DFT results

otherwise H-covered Si(110), band of the Si-H stretch of SiH bonded to three Si (2 modes per cell) at the reacting site before the step BH3(g) → BH2* + H* (at two bonded surface atoms (bare Si and bare Si)), 1.3 nm² cell
functional: rev-vdW-DF2
remark: not checked against measurements
out-of-plane IR intensity per cell: 20 km/mol

α-cristobalite SiO₂(101) surface with 4.9 single silanol groups per nm², band of the O-H stretch of hydrogen-bonded OH bonded to Mo and Si (one mode per cell) at the reacting site after the step Mo(CO)6 → Mo(CO)5* + CO, simulation cell of 1.6 nm²
functional: GGA-PBEsol
remark: not checked against measurements; the product may have lower forms
out-of-plane IR intensity per cell: 7.9 km/mol